compound	space group	functional	density of electronic states at ε<sub>F</sub> [per eV per atom]
Zr<sub>2</sub>NiSn	P2<sub>1</sub>/m, No. 11	DFT (r2SCAN)	0.72
ScHfCo	C2/m	DFT (r2SCAN)	0.71